With SCAN, we obtain for a neutral Nb self-interstitial in monoclinic NbTaY2O8 (C2, #5) (relative to the pure elements, supercell of 24 atoms) (remark: doubtful: it includes the strain energy of another functional's geometry) a formation energy of 3.45 eV.

Calculations on a 2D sheet of rhombohedral PtPdSTe (R3m, #160) (1 ML) with PET-OMat-S (machine-learned potential) (remark: doubtful: it includes the strain energy of another functional's geometry) yield an E_form of -0.20 eV/atom.

Calculations on a neutral S vacancy (site 1 of 3) in W2S3Se (P3m1) (24-atom cell) with LDA yield a calculated max. energy gap near E_F of 0.532 eV and a calculated E_LUMO − E_HOMO of 0.532 eV.

Calculations on orthorhombic Sb2Te3 (Pnma, #62) with PBE+D3(BJ) yield a calculated lowest direct band-gap energy E_dir of 0.383 eV.

With rSCAN, we obtain for the (110) surface of MoGeSi (I4mm) (11.5 Å film) a density of states N(E) averaged over approximately E_F ± 0.2 eV of 0.459 states/eV per atom.

Calculations on C substituting for N (next to 3 V) in Al3V3N8 (P-6) (12.5% C) with r2SCAN yield a degree of spin polarisation around E_F of 9.94 %.

With r2SCAN, we obtain for the (010) facet of orthorhombic AlGaInP3 (Imm2, #44) (film 4.0 angstroms in thickness) a surface energy γ of 0.69 J m⁻².

Calculations on the (010) facet of orthorhombic Mo2W3 (Fmmm, #69) (film 6.7 angstroms in thickness) with PBEsol yield a surface energy γ of 3.51 J m⁻².

Experimentally, Ag (phase not stated) has a work function of 4.3 eV (in vacuum). With WC, we obtain for the (0001) facet of 2H-Ag (film 7.3 angstroms in thickness) a work function Φ of 4.71 eV.

With LDA, we obtain for the (11-20) surface of MgPbO3 (R3c) (8.1 Å film) an electron affinity (EA) of 6.48 eV.

With rSCAN, we obtain for a Sn-on-Ti substitution (site 2 of 2) in orthorhombic TiZrN2 (Cmmm, #65) (dopant: Sn, 25%) a density of states N(E) averaged over approximately E_F ± 0.4 eV of 0.320 states/eV per atom.

As measured, AlN (P63mc) has an electron affinity of 1.9 eV. Calculations on the (10-10) facet of 2H-AlN (film 8.1 angstroms in thickness) with r2SCAN yield an electron affinity (EA) of 2.73 eV.

Calculations on monoclinic Pb6SSe5 (C2/m, #12) with LDA yield a G_VRH of 34.51 GPa, an aggregate Young's modulus Y (VRH) of 86.85 GPa and a polycrystalline Poisson's ratio ν (Hill average) of 0.258.

Experimentally, ZrO2 (monoclinic, P21/c) has a mean surface energy of 2.9 J/m² (surface enthalpy, hydrated surface, averaged over facets, calorimetry on nanoparticles). Calculations on the (110) facet of anatase-type ZrO2 (film 4.2 angstroms in thickness) with PBE (remark: doubtful: it includes the strain energy of another functional's geometry) yield a surface energy γ of 1.66 J m⁻².

With r2SCAN, we obtain for the (100) surface of Cs2TiBrICl4 (I4mm) (7.4 Å film) an electron affinity (EA) of 4.69 eV.

Calculations on KRbAgAlF6 (F-43m) with LDA yield an electron effective mass m* of 0.52 mₑ.

With HSE06@PBE, we obtain for the (001) facet of tetragonal GeO2 (film 7.2 angstroms in thickness) an electron affinity (EA) of 6.01 eV.

Calculations on a neutral Mo vacancy in hexagonal NbMoS4 (P-6m2, #187) ((0001) biaxial strain ε = -1.2%, 24-atom cell, relative to the pure elements) with PET-MAD-S 1.6 (machine-learned potential) (remark: doubtful: it includes the strain energy of another functional's geometry) yield a formation energy of 6.52 eV.

Calculations on the (10-10) facet of hcp Al (film 9.8 angstroms in thickness) with PBE (remark: doubtful) yield a density of states N(E) averaged over approximately E_F ± 0.2 eV of 0.505 states/eV per atom.

Calculations on the (110) facet of rock salt CdS (Fm-3m, #225) (film 9.5 angstroms in thickness) with PBEsol yield a surface energy γ of 0.74 J m⁻².

With r2SCAN+D3(BJ), we obtain for tetragonal Na2KSbS4 (I-42m, #121) a mean clamped-ion dielectric constant of 4.050, a n_∞ (orientational average) of 2.012 and a birefringence n_∥ − n_⊥ relative to the optic axis of -0.010.

Calculations on InVO3 (R3c) with PET-OMat-S (machine-learned potential) yield an atomic volume of 11.9 A^3/atom.

Calculations on orthorhombic MnCoBaGe2 (Fdd2, #43) with r2SCAN (remark: doubtful: it includes the strain energy of another functional's geometry) yield an E_form of -0.29 eV/atom.

Calculations on the (11-20) facet of hexagonal CuTa (P-6m2, #187) (film 8.4 angstroms in thickness) with PBE yield a density of states N(E) averaged over approximately E_F ± 0.2 eV of 0.962 states/eV per atom.